Calculated properties

Formula	Space group	Case	Method	Remark	Result
InGaZnO$_{4}$ in the amorphous phase	-	O atom (bonded to 1 In and 2 Zn; 3.19 Å from the defect) at an O vacancy (charge +2; the missing O was bonded to 2 In and 2 Zn; nearest metals Zn at 2.2 Å, In at 2.4 Å, In at 2.4 Å, Ga at 3.0 Å and Zn at 3.5 Å)	r2SCAN	such values missed their lab check; a learned potential made the glass; includes a lasting rearrangement of the glass	quadrupole coupling C_Q of ¹⁷O 5.96 MHz; field-gradient asymmetry η 0.61
aqueous cleavage of the Si-H bond of Si(SiH3)3-H (a cluster model of silicon) by two HF	-	1 M pre-complexed etchant, +3 explicit H2O, direct reaction, no adduct formed	ωB97M-V/SMD//B3LYP-D4	this method missed its lab check	Gibbs energy of the reactant complex relative to the separated reactants (25 °C) 33.4 kJ/mol; Gibbs energy of the transition state relative to the separated reactants (Si-F forms, Si-H breaks and 5 H transfers, 25 °C) 101.2 kJ/mol; Gibbs energy of the product complex relative to the separated reactants (25 °C) -18.9 kJ/mol
R3m InGaZnO$_{4}$ with 25% of the Zn atoms replaced by Ta (3.1×10²¹ cm⁻³)	-	Ga/Zn layer-ordered crystal, periodic neutral dopants on C$_{s}$ sites, pristine r2SCAN cell, no SOC	r2SCAN	not checked against measurements; another form is close in energy, and other methods may prefer it	band velocity relative to the undoped band's (corrected for the array's band folding, at the Fermi surface) 0.96; spectral weight kept by the unfolded band (at the Fermi surface) 82 %; share of the band on Ta (at the Fermi surface) 6.7 %; share of the band on the replaced atom before doping (at the Fermi surface) 1.9 %
surface-bound CH$_{4}$ on silicon-terminated Mo$_{5}$Si$_{3}$(110)	-	-	rev-vdW-DF2	-	zero-point energy change on adsorption 0.02 eV; net Bader charge on the adsorbate -0.03 e; work function change on adsorption (one adsorbate per 1.01 nm²) -0.02 eV; highest harmonic wavenumber of the adsorbate 3055 cm-1
Y-substituted rutile TiO$_{2}$ (8-f.u. supercell, 2 Y_Ti, 1 oxygen vacancy)	-	coherent epitaxial (101) film on IrO$_{2}$, most stable of the arrangements tested, P1 structure, in the ideal rutile frame	r2SCAN+rVV10	this method missed its lab check; the rutile cell is partly reconstructed; the cell is polar, so this may be a frozen ferroelectric's response; r2SCAN+rVV10 missed a lab check of how strain shifts anatase's soft mode; undoped rutile TiO2 comes out much too soft	soft-mode frequency along a 88 cm-1; soft-mode frequency along b 88 cm-1; soft-mode frequency along c 88 cm-1; soft-mode share of the ionic permittivity along a 0.14; soft-mode share of the ionic permittivity along b 0.18; soft-mode share of the ionic permittivity along c 0.42
vacancy-compensated Lu-doped ZrO$_{2}$ (monoclinic, P21/c) with 18.8% Lu on cation sites and 4.69% vacancies on O sites	-	fully relaxed, single Zr$_{26}$Lu$_{6}$O$_{61}$ SQS	r2SCAN	not checked against measurements; the monoclinic phase is strongly distorted	shortest edge of the pseudocubic cell 5.204 Å; middle edge of the pseudocubic cell 5.206 Å; longest edge of the pseudocubic cell 5.344 Å
the gas-phase reaction BMe2(NMe2) → BHMe2 + MeN=CH2	-	-	transition-state theory on r2SCAN-D4//PBE0-D3(BJ)	not checked against measurements	log10 of the high-pressure rate constant in s⁻¹ (200 °C) -13.6; log10 of the high-pressure rate constant in s⁻¹ (300 °C) -8.9; log10 of the high-pressure rate constant in s⁻¹ (400 °C) -5.6
molybdenite (MoS$_{2}$)	P6$_{3}$/mmc	Ta in an interstitial position ($\mathrm{Ta_{i}}$), atoms exchanged with reservoirs of the pure elements	rev-vdW-DF2 with HSE06 band edges	a lower state may be missing; not checked against measurements	formation energy with Fermi level in mid gap 3.83 eV; most stable charge with Fermi level in mid gap 2 e
m-ZrO$_{2}$	-	C atom occupying an O lattice site ($\mathrm{C_{O}}$), charge +1, spin 1/2, on the O site with 3 Zr at a mean 2.09 Å, about C1 symmetry, nucleus: O with 1 C at 1.38 Å and 3 Zr at 2.13 to 2.80 Å, 1.38 Å from the atom with the most spin	PBEsol on HSE06 geometries	this charge is never the stable one	isotropic ¹⁷O hyperfine coupling a -6.25 MHz; axial ¹⁷O hyperfine coupling b (A∥ = a + 2b) -20.3 MHz; quadrupole coupling eQVzz/h of ¹⁷O -6.78 MHz; net spin on the atom (in its Voronoi cell) 0.126 electrons
bare W(110)	-	surface W atom (bonded to 10 W, and to S of the adsorbate; level with the adsorbate-free surface's top heavy atom) beside intact adsorbed thiophene, coverage 0.88 per nm²	RPBE ΔSCF on r2SCAN+rVV10 geometries	its lab check passed, but had no case like this; at best metastable, as a reacted form is lower	core-level W 4f7/2 binding energy (from the Fermi level, calibrated to one measured line) 31.07 eV; core-level W 4f7/2 binding-energy shift (relative to the substrate's own line) -0.33 eV
cleavage by HF$_{2}$⁻ in water of the Si–N bond of a corner Si(OH)-NH unit in the silicon nitride cage cluster Si$_{4}$(NH)$_{6}$ with its remaining corners capped by H	-	3 additional explicit waters, etchant concentration 1 mol/L, associative mechanism, alternative to the lowest-energy path located	r2SCAN-D4/SMD//B3LYP-D4	this method missed its lab check; ωB97M-V's Si-N barriers are far below those from measured etch rates	Gibbs energy barrier at 25 °C (largest rise from the reactants or any minimum reached first) 33.4 kJ/mol
vacancy at a Se site in free-standing monolayer puckered SnSe	-	-	r2SCAN+rVV10 + SOC	one charge is never the lowest in HSE06 (negative U); an unsure charge correction; such values missed their lab check	transition level above valence band (-1/-2) 0.94 eV; transition level below conduction band (-1/-2) 0.36 eV; transition level relative to the vacuum level (-1/-2) -3.70 eV
4H-SiC	P63mc	Cr on Si's site, 4H polytype, charge -2, spin 2, on the quasi-cubic site of Si, about C3v symmetry, nucleus: C with 4 Si at 1.87 to 1.92 Å, 4.8 Å from the atom with the most spin, mean of 3 alike	HSE06	-	principal ¹³C hyperfine value (smallest in size) 1.22 MHz; principal ¹³C hyperfine value (middle in size) 1.26 MHz; principal ¹³C hyperfine value (largest in size) 1.90 MHz; core-polarization part of the isotropic ¹³C hyperfine coupling -0.04 MHz
zinc-blende AlP	F-43m	Sn atom occupying a P lattice site ($\mathrm{Sn_{P}}$), q = -1	r2SCAN + T-matrix	not checked against measurements; the defect's scattering is probably a little low; a weak resonance can come from the cell's size	resonant phonon-scattering frequency 2.4 THz
a free-standing (110) film of 8 cation layers cut from polar orthorhombic (Pca21) Hf0.5Zr0.5O2	-	polar axis c, Hf and Zr in alternate planes, with 1 H2O taken up on each face per 37 Å² cell	PBEsol on r2SCAN+rVV10 geometries	the same calculation in r2SCAN+rVV10 missed its lab check	surface energy (mean of both faces, relative to the crystal and free H2O at 0 K) 0.73 J/m²; energy change from the bare film (per H2O taken up, negative if favorable) -1.977 eV
HfCp2Cl2 adsorbed on amorphous SiO2 with 4.1 Si-CH3 per nm²	-	not dissociated, surface concentration 0.69E14 cm-2	RPBE-D3//r2SCAN+rVV10	not checked against measurements; one small patch, and a learned potential made the glass	adsorption energy (negative if bound) -0.75 eV